crystal  system  functional  remark  result
amorphous indium gallium zinc oxide with an atomic ratio of In:Ga:Zn = 1:1:2  Ga atom (bonded to 4 O; 3.10 Å from the defect) at an O vacancy holding one H (charge -1; as H on metal; the missing O was bonded to 1 In and 2 Zn; nearest metals Zn at 1.6 Å, Zn at 1.9 Å, In at 2.0 Å, Zn at 3.0 Å and Zn at 3.1 Å)  LAK on r²SCAN geometries  such values missed their lab check; a learned potential made the glass; it may ionize in a larger cell; metals trap two of the electrons, and in HSE06 such forms are almost never as stable as charge +1  quadrupole coupling C_Q of ⁷¹Ga 13.0 MHz
amorphous In-Ga oxide (In:Ga = 3:1)  O atom (bonded to 2 In and 1 Ga at 1.83 to 2.15 Å), defect-free, quenched sample 3  LAK on r²SCAN geometries  such values missed their lab check; a learned potential made the glass  quadrupole coupling C_Q of ¹⁷O 4.14 MHz
gaseous Se(tBu)Cl  name: (tert-butyl)chloroselenium  r²SCAN-D4//ωB97X-D3(BJ)  not checked against measurements  vertical ionization energy 8.32 eV; adiabatic ionization energy 8.21 eV; adiabatic electron affinity 1.57 eV; anion vertical detachment energy 2.84 eV
tetragonal-phase Hf<sub>0.5</sub>Zr<sub>0.5</sub>O<sub>2</sub> (P42/nmc) with substitutional nitrogen on 6.25% of the anion sublattice and 3.12% of oxygen sites left empty as compensating vacancies  stress-free, one quasi-random Hf16Zr16O58N4 cell  LDA  not checked against measurements  shortest edge of the pseudocubic cell 5.026 Å; middle edge of the pseudocubic cell 5.030 Å; longest edge of the pseudocubic cell 5.075 Å